crystal, system, theory, remark, result
clean Rh(111) single-crystal surface, "ordered monolayer of the amine C18H39N (R-NH2 → RNH2*, R = octadecyl), 4.02 × 10¹⁴ molecules/cm², 1 per cell", rev-vdW-DF2, this kind of calculation missed its lab check, "z_max(molecules) − z_max(uncoated surface), excluding H atoms 17.8 Å"
cuprite Cu2O, "pair made of chlorine replacing oxygen and sodium replacing copper, charge +1, atom: Cu with 2 O at 1.98 to 1.99 Å and 4 Cu at 2.38 to 2.58 Å, 2.6 Å from the defect", PBEsol ΔSCF on r2SCAN geometries, "such values missed their lab check, which had only other elements", "E_B(Cu 2p) − E_B(Cu 2p, perfect crystal) 0.27 eV"
"La2O3(0001) (hexagonal phase, clean surface)", "surface O atom (bonded to O and 3 La; 2.3 Å below the adsorbate-free surface's top heavy atom; one of 2 alike) beside reacted H2O2 (split into 2 × OH (on La)), adsorbate coverage of 0.83 per nm²", r2SCAN ΔSCF on r2SCAN+rVV10 geometries, "its lab check passed, but had no case like this; the substrate's O line converged slowly; other products may be lower; a little less sure, as it converged slowly", O 1s BE shift from the substrate signal 2.95 eV; final-state term of ΔE_B(O 1s) relative to the substrate peak 0.45 eV
amorphous In-Ga-Zn oxide (In:Ga:Zn = 2:1:3), "O atom (bonded to 2 In and 1 Zn at 1.98 to 2.12 Å), defect-free, quenched sample 3", r2SCAN, such values missed their lab check; a learned potential made the glass, ¹⁷O quadrupole coupling constant (C_Q) 4.93 MHz; electric field gradient asymmetry parameter 0.45
amorphous Ga-Zn oxide (Ga:Zn = 5:1), "Ga atom (with a share of the trapped electrons; neighbours O at 1.87, 1.88 and 1.90 Å; nearest metal Ga at 2.46 Å; 1.63 Å from the defect) at an O vacancy (charge 0; the missing O was bonded to 3 Ga; nearest metals Ga at 1.5 Å, Ga at 1.6 Å, Ga at 2.1 Å, Ga at 3.6 Å and Ga at 3.7 Å)", HSE06 on r2SCAN geometries, such values missed their lab check; a learned potential made the glass, ⁷¹Ga NMR quadrupolar coupling parameter C_Q 23.3 MHz; electric field gradient asymmetry parameter 0.78
H-terminated Ge(111) (one H per surface Ge atom), "etch step (*Ge)GeHF2 + HF(g) + H2O(g) → *GeH + GeHF3(g) + H2O(g) (HF breaking the last Ge-Ge back bond, with H2O as the proton's relay), in-plane cell area of 1.25 nm²", transition-state theory on rev-vdW-DF2//r2SCAN+rVV10, r2SCAN+rVV10 missed its lab check on barriers; a lower path may exist, base-10 logarithm of the first-order rate constant in s⁻¹ for reaction of the adsorbed reactant at 25 °C -13.4; base-10 logarithm of the first-order rate constant in s⁻¹ for reaction of the adsorbed reactant at 250 °C -2.6; base-10 logarithm of the first-order rate constant in s⁻¹ for reaction of the adsorbed reactant at 600 °C 3.2
"α-quartz SiO2(0001) with 9.7 geminal silanols per nm², after 9.7 exchanges per nm² of OH for F", "one impact of a neutral 25 eV Ar atom, incident along the normal, on a line that passes 1.19 Å from F 1.3 Å above the top and 1.39 Å from Si at the top, slab at 0 K, depths below the host's highest atom, negative above it", r2SCAN molecular dynamics, "one trajectory, not a mean", nearest-neighbor distance of the projectile at t = 34.1 fs 2.31 Å; nearest-neighbor distance of the projectile at t = 42.3 fs 1.96 Å; nearest-neighbor distance of the projectile at t = 97.7 fs 2.22 Å; nearest-neighbor distance of the projectile at t = 161.6 fs 2.34 Å; nearest-neighbor distance of the projectile at t = 211.7 fs 3.11 Å; nearest-neighbor distance of the projectile at t = 241.1 fs 3.51 Å
isolated slab with 6 metal-atom layers built from bulk ferroelectric Pca21 ZrO2 in the (100) orientation, "bulk P along [001], NH-substituted surfaces (1 O replaced per 26 Å² on each)", HSE06 on r2SCAN+rVV10 geometries, not checked against measurements; the bare film is only metastable, "formation energy per NH replacing one O of the pristine slab, using NH3 and producing H2O (negative if favorable) 1.069 eV"
the reaction SiH4* → SiH3* + H* on Si-terminated NiSi2(111) precovered with 15.6 Ni per nm², 1.15 nm² cell, harmonic transition-state theory on RPBE//rev-vdW-DF2, -, "base-10 logarithm of the forward reaction rate constant in s⁻¹ at 200 °C 11.4; base-10 logarithm of the forward reaction rate constant in s⁻¹ at 300 °C 11.6; base-10 logarithm of the forward reaction rate constant in s⁻¹ at 400 °C 11.7; log10 k_b (s⁻¹ per site, unit coverages) at 300 °C 11.5; log10 of the reactive sticking coefficient at 300 °C 0.0"
non-crystalline In-Ga oxide of metal composition In:Ga = 2:1, "O atom (bonded to 1 In and 2 Ga at 1.83 to 2.27 Å), quenched structure 7, no defects", r2SCAN, such values missed their lab check; a learned potential made the glass, ¹⁷O quadrupole coupling constant (C_Q) 5.32 MHz; electric field gradient asymmetry parameter 0.03
α-AlF3(01-12) (CN = 5 site), "ligand transfer F* + SiCl3(CH3) → Cl* + SiFCl2(CH3), which hands Cl to a top Al atom (originally bonded to 5 F), cell area 1.92 nm²", rev-vdW-DF2//r2SCAN+rVV10, not checked against measurements; the ligand ends on another atom, "overall reaction energy, separated reactants to separated products -0.12 eV; desorption energy (E_des) of the gas-phase product 0.38 eV"
reaction MoO2(acac)2* → MoO(acac)2* + O* on Mo(321) precovered with 5.4 CO per nm², "1.67 nm² cell, acac: acetylacetonate", harmonic transition-state theory on rev-vdW-DF2, "this method missed its lab check on clean surfaces' barriers; the surface itself rearranges; the layer rearranges into a higher form than its reference, and a lower one may exist; may be too fast, as any rise to the separated fragments isn't counted", "base-10 logarithm of the forward reaction rate constant in s⁻¹ at 200 °C 7.0; base-10 logarithm of the forward reaction rate constant in s⁻¹ at 300 °C 8.2; base-10 logarithm of the forward reaction rate constant in s⁻¹ at 400 °C 9.0; log₁₀ of the reaction probability per gas-surface collision at 300 °C, without blocking by the layer 0.0"
Ti on the Si site at the Si-terminated CoSi2(111)/Si-terminated 3C-SiC(111) coincidence interface, "1.10 nm² of interface per solute atom, surface cell ratio 9:13, relative rotation 13.9°, residual SiC strain 1.5% / 1.5%", RPBE, "the same calculation in r2SCAN missed its lab check; an idealized interface, with no sites tried inside the SiC", "effect of solute on work of separation, per solute atom, Rice-Wang (positive = cohesion-enhancing, negative = embrittling), CoSi2-side fracture surface carrying the solute 0.22 eV"
scission of the Si-N bond of Si(NH2)(OH)2-NH2 (a Si3N4 model cluster) by H2F3⁻ in aqueous solution, "1 M etchant, 3 more waters treated explicitly, associative channel", LC-ωPBE-D3(BJ)/SMD//B3LYP-D4, this method missed its lab check; ωB97M-V's Si-N barriers are far below those from measured etch rates, "Gibbs energy of activation at 25 °C taken as the largest increase from the reactants or any preceding minimum 35.3 kJ mol⁻¹; log₁₀(k_TST/s⁻¹) per bond (25 °C, [etchant] = 1 M) 6.6"
clean Pd(111) single-crystal surface, "ordered monolayer of the amine C18H39N (R-NH2 → RNH2*, R = octadecyl)", optB88-vdW on rev-vdW-DF2 geometries, this kind of calculation missed its lab check; r2SCAN+rVV10's magnetism here may be an artefact, "grafting density giving the lowest per-molecule energy (of 3.81, 4.36 and 5.09) 3.81 molecules/nm²"
the gas-phase ligand exchange SiH(N(CH3)2)3 + Zn(C2H5)2 → SiH(CH2CH3)(N(CH3)2)2 + Zn(N(CH3)2)(C2H5), -, ωB97M-V//ωB97X-D3(BJ), not checked against measurements, "reaction enthalpy ΔH_r (298 K) 33.0 kJ mol⁻¹; Δ_rG(100 °C, 1 bar) 25.6 kJ mol⁻¹; Δ_rG(200 °C, 1 bar) 23.8 kJ mol⁻¹; Δ_rG(300 °C, 1 bar) 22.2 kJ mol⁻¹; Δ_rG(400 °C, 1 bar) 20.5 kJ mol⁻¹"